Calculated properties

compound & symmetry & method & average distance from the I site to its 6 nearest neighbors [Å] \\
\hline
Zr2TiS3H3I3 & Cm & r2SCAN+D3(BJ) & 2.905 \\
Rb₂NaInI₄ & P2/m, #10 & r2SCAN meta-GGA & 3.547 \\